Simulation summary

With r2SCAN+SOC, we obtain for Sn3PdBa (100) (space group #107) (9.8 Å thick) a work function Φ of 3.8 eV.
Calculations on Rh_Hg in β-HgS (space group #216) (1/16 substitution) with PBEsol (remark: doubtful: the moment doesn't fit the electron count, so bands are partly filled on this k-mesh) yield a total magnetic moment per cell of 1.965 μB and a largest atomic spin magnetic moment of 0.937 μB.
Calculations on neutral V_Pd (6-fold site) in InPd7Sb2As2 (space group #12) (48-atom cell, μ_i = μ_i(pure element)) with PBEsol yield a formation enthalpy of 1.5 eV.
Calculations on Pt2Fe3 (space group #139) with r2SCAN yield a unit-cell edge length a of 2.767 Å, a lattice constant c of 17.77 Å, a ρ_calc of 13.61 g/cm^3, an average nearest-neighbor distance of 2.609 Å and a separation of the closest pair of atoms of 2.530 Å.
Calculations on Ta3SiGe5 (space group #5) with r2SCAN yield an average DOS within approximately ±0.4 eV of the Fermi level of 0.294 states/eV per atom, a Voigt–Reuss–Hill shear modulus of 123.0 GPa, a Young's modulus E in the Hill approximation of 296.9 GPa, an energy relative to the composition-weighted average of TaSi2 and TaGe2 in their P6422 forms of 12.02 meV per atom, a ν_VRH of 0.207 and a longitudinal sound speed in the polycrystalline material of 5.516 km s⁻¹.
Calculations on In2Ru (space group #123) with r2SCAN yield a volume per atom of 21 A^3/atom.
With HSE06+D3, we obtain for a free-standing 2D crystal of Cd2MgCl6 (space group #12) (2-layer) an EA of 3.5 eV.
Calculations on neutral H_i in GaBa6Sb2 (space group #157) (27 atoms per supercell) with r2SCAN+SOC yield an average DOS within approximately ±0.4 eV of the Fermi level of 0.754 states/eV per atom.
Calculations on neutral V_Ga in GaZnIr2 (space group #123) (32 atoms per supercell) with r2SCAN yield an average outward displacement of the defect's nearest neighbors of 0.003 Å and a maximum atomic displacement in the host lattice of 0.078 Å.
Calculations on Nb3Hf2C2N3 (100) (space group #12) (13.8 Å thick) with r2SCAN+SOC (remark: doubtful: it includes the strain energy of another functional's geometry) yield a surface formation energy of 3.7 J/m2.
With PBEsol, we obtain for CaSr5O6 (space group #12) a computed band gap E_g of 3.2 eV.
Calculations on C_Se (site 1 of 4) in TaSe2 (space group #187) (1/32 substitution) with rVV10 (remark: doubtful: the cells may differ in a second way, such as a distortion that only some of them made, so their differences needn't come from the stated change) yield an energy of substitution of 2.1 eV.
With r2SCAN+D4, we obtain for Al2SiS (110) (space group #122) (3.9 Å thick) a computed lowest direct bandgap of 1.810 eV.
With MACE-MPA-0 (machine-learned potential), we obtain for AuNbZr2 (space group #123) a volume per atom of 20 A^3/atom.
With HSE06, we obtain for Br_Se (next to 4 Zn) in ordered Cd0.5Zn0.5S0.25Se0.75 (space group #160) (1/12 substitution) a computed largest energy gap near the Fermi level of 1.403 eV and a computed HOMO-LUMO energy gap ΔE_HL of 0.000 eV.
Calculations on Cu2Al3 (space group P-3m1) with r2SCAN yield a computed band gap E_g of 0.0 eV.